{"compound": "diamond cubic Si", "space_group": "Fd-3m", "system": "interstitial Ta, charge +1, spin 1, about C3v symmetry, nucleus: Si with 4 Si at 2.35 to 2.44 Å and 1 Ta at 2.75 Å, 2.75 Å from the atom with the most spin, mean of 3 alike", "method": "PBEsol on HSE06 geometries", "remark": "the ground state is unsure; sensitive to the k-mesh", "atomic spin population (Voronoi partitioning) [electrons]": 0.094}